compound  case  method  remark  O 1s BE shift (initial state only) vs. mean O BE of the defect-free film [eV]  O 1s BE shift (initial state only, same atom, defective minus pristine) [eV]
a-InGaZnO4 (cooling rate 270 K/ps)  O atom (bonded to 2 In, 1 Ga and 1 Zn; 3.56 Å from the defect) at an O vacancy (charge 0; the missing O was bonded to 1 In and 2 Ga; nearest metals Ga at 1.4 Å, Ga at 1.5 Å, In at 2.3 Å, In at 3.3 Å and In at 3.7 Å)  r2SCAN  not checked against measurements; a learned potential made the glass; includes a lasting rearrangement of the glass; with the core hole its sign may differ  -0.01  -0.08